{"compound": "the aqueous cleavage of the B-O bond of B(OH)2-OSi(OH)3 (a cluster model of borosilicate glass) by water (helped by NH3)", "system": "3 further explicit waters, etchant at 1 mol/L, associative path", "method": "LC-ωPBE-D3(BJ)/SMD//B3LYP-D4", "remark": "this method missed its lab check", "Gibbs energy barrier at 25 °C (largest rise from the reactants or any minimum reached first) [kJ/mol]": 43.3, "log10 of the Eyring rate per bond in s⁻¹ (25 °C, 1 mol/L of etchant)": 5.2}
{"compound": "aqueous cleavage of the Si-H bond of Si(AsH2)(SiH3)(OH)-H (a cluster model of silicon with arsenic) by HF2⁻", "system": "with 3 extra explicit water molecules and 1 M etchant, via an associative route", "method": "r2SCAN-D4/SMD//B3LYP-D4", "remark": "this method missed its lab check", "Gibbs energy barrier at 25 °C (largest rise from the reactants or any minimum reached first) [kJ/mol]": 44.0, "log10 of the Eyring rate per bond in s⁻¹ (25 °C, 1 mol/L of etchant)": 5.1}
{"compound": "water attack on SiCl3-Cl with Si–Cl bond rupture in aqueous media", "system": "alternative associative route rather than the lowest found, in neat water with 3 additional explicit waters", "method": "r2SCAN-D4/SMD//B3LYP-D4", "remark": "this method missed its lab check", "Gibbs energy barrier at 25 °C (largest rise from the reactants or any minimum reached first) [kJ/mol]": 49.4}
{"compound": "Ge(OH)3-SnH3 + H2O2 reaction in water (Ge–Sn bond oxidation, cluster model of GeSn)", "system": "pathway other than the lowest located, oxidation via two or more elementary steps, 3 additional waters treated explicitly, 1 molar etchant", "method": "ωB97M-V/SMD//B3LYP-D4", "remark": "this method missed its lab check", "Gibbs energy barrier at 25 °C (largest rise from the reactants or any minimum reached first) [kJ/mol]": 130.6}
{"compound": "H3PO4-induced splitting of WO2(OH)-OWO2OH (WO3 model cluster) at its W–O bond under aqueous conditions", "system": "alternative path (not the lowest found) with the incoming ligand adding to the metal first, 3 extra explicit waters, 1 M etchant", "method": "ωB97M-V/C-PCM//B3LYP-D4", "remark": "this method missed its lab check; the metal has fewer neighbors than in many solids, so may react far more easily than its film; the metal may hold too few waters; ωB97M-V's barriers on metals are below measured ones; forms with a further bridge, which can be much lower, were left out", "Gibbs energy barrier at 25 °C (largest rise from the reactants or any minimum reached first) [kJ/mol]": 70.7}
{"compound": "OH⁻-mediated In–Sb bond scission in the InSb model cluster In(OH)2(H2O)-SbH2 in water", "system": "hydrolysis in 1 M etchant with 3 extra explicit solvent waters", "method": "PBE0-D3(BJ)/SMD//B3LYP-D4", "remark": "this method missed its lab check; the metal has fewer neighbors than in many solids, so may react far more easily than its film; the metal may hold too few waters; ωB97M-V's barriers on metals are below measured ones", "Gibbs energy barrier at 25 °C (largest rise from the reactants or any minimum reached first) [kJ/mol]": 131.0, "log10 of the Eyring rate per bond in s⁻¹ (25 °C, 1 mol/L of etchant)": -10.2}
{"compound": "F⁻-mediated splitting of Si(OH)3-OSiF3 (SiO2 model cluster) at its Si–O bond under aqueous conditions", "system": "with 3 extra explicit water molecules and 1 M etchant, via an associative route", "method": "ωB97M-V/SMD//B3LYP-D4", "remark": "this method missed its lab check", "Gibbs energy barrier at 25 °C (largest rise from the reactants or any minimum reached first) [kJ/mol]": 24.4, "log10 of the Eyring rate per bond in s⁻¹ (25 °C, 1 mol/L of etchant)": 8.5, "log10 of the second-order Eyring rate constant per bond in L mol⁻¹ s⁻¹ (25 °C, dilute limit)": 8.5}
{"compound": "HF2⁻-mediated Hf–O bond scission in the HfO2 model cluster Hf(OH)3-OHf(OH)3 in water", "system": "no further explicit waters, etchant at 1 mol/L, a path on which the metal first binds the new group", "method": "ωB97M-V/SMD//B3LYP-D4", "remark": "this method missed its lab check; the metal has fewer neighbors than in many solids, so may react far more easily than its film; the metal may hold too few waters; with so few waters the separated reactants lie too high, so the etchant seems too reactive; ωB97M-V's barriers on metals are below measured ones; forms with a further bridge, which can be much lower, were left out", "Gibbs energy barrier at 25 °C (largest rise from the reactants or any minimum reached first) [kJ/mol]": 67.9, "log10 of the Eyring rate per bond in s⁻¹ (25 °C, 1 mol/L of etchant)": 0.9}
{"compound": "Sn–O bond-breaking reaction of HF with the Sn(CH3)(OH)2-OSn(OH)2CH3 cluster (Sn-oxo photoresist model) in water", "system": "3 extra explicit H2O, [etchant] = 1 M, incoming ligand coordinates to the metal first", "method": "PBE0-D3(BJ)/SMD//B3LYP-D4", "remark": "this method missed its lab check; the metal has fewer neighbors than in many solids, so may react far more easily than its film; the metal may hold too few waters; ωB97M-V's barriers on metals are below measured ones; forms with a further bridge, which can be much lower, were left out", "Gibbs energy barrier at 25 °C (largest rise from the reactants or any minimum reached first) [kJ/mol]": 40.1, "log10 of the Eyring rate per bond in s⁻¹ (25 °C, 1 mol/L of etchant)": 5.8}
{"compound": "the aqueous oxidation of the Si-C bond of Si(OH)3-CH3 (a cluster model of a low-k organosilicate) by HO2⁻", "system": "3 further explicit waters, etchant at 1 mol/L, multistep oxidation", "method": "LC-ωPBE-D3(BJ)/SMD//B3LYP-D4", "remark": "this method missed its lab check", "Gibbs energy barrier at 25 °C (largest rise from the reactants or any minimum reached first) [kJ/mol]": 156.5, "log10 of the Eyring rate per bond in s⁻¹ (25 °C, 1 mol/L of etchant)": -14.6}
{"compound": "the aqueous cleavage of the Si-N bond of Si(NH2)2(OH)-NHSiH3 (a cluster model of silicon nitride) by water (helped by H2PO4⁻)", "system": "3 further explicit waters, etchant at 1 mol/L, associative path", "method": "r2SCAN-D4/SMD//B3LYP-D4", "remark": "this method missed its lab check; probably overstates the barrier, as another protonated group would leave first; ωB97M-V's Si-N barriers are far below those from measured etch rates", "Gibbs energy barrier at 25 °C (largest rise from the reactants or any minimum reached first) [kJ/mol]": 44.8, "log10 of the Eyring rate per bond in s⁻¹ (25 °C, 1 mol/L of etchant)": 4.9}
{"compound": "the aqueous cleavage of the Si-O bond of Si(NHSiH3)(OSiH3)(OH)-OSiH3 (a cluster model of silicon oxynitride) by water", "system": "3 further explicit waters, in pure water, associative path", "method": "PBE0-D3(BJ)/SMD//B3LYP-D4", "remark": "this method missed its lab check", "Gibbs energy barrier at 25 °C (largest rise from the reactants or any minimum reached first) [kJ/mol]": 76.3, "log10 of the Eyring rate per bond in s⁻¹ (25 °C, in pure water)": -0.6}